{"compound": "SiO2 on Si(001) (model 4)", "system": "Si atom (bonded to 3 Si at 2.39 to 2.44 Å; 0.0 Å from the defect's centre; 0.5 Å into the Si from the interface) at a Si dangling bond (backed by three Si, a model of the Pb1 centre) (charge -1; 0.5 Å into the Si from the interface) in a stack", "method": "HSE06 ΔSCF", "remark": "atoms' shifts narrowly missed their lab check; one small model of the interface; the frozen core made Si's shifts 12% too large in test molecules", "Si 2p BE shift vs. the same atom without the defect [eV]": -1.61}
{"compound": "single H2O inserted into amorphous In-Ga-Zn oxide (1:1:2 cation ratio) as an intact molecule or an OH pair", "system": "at a site beside a void where it rests at charge 0 as two hydroxyls, with O bonded to Ga at 1.85 Å, Zn at 2.07 Å, and O bonded to Zn at 2.03 Å, In at 2.19 Å, Zn at 2.44 Å", "method": "DD-PBE0", "remark": "a learned potential made the glass; not checked against measurements, and a related check on crystals missed; one site in one model", "relative energy of the two-OH form (intact molecule taken as zero) [eV]": -0.49}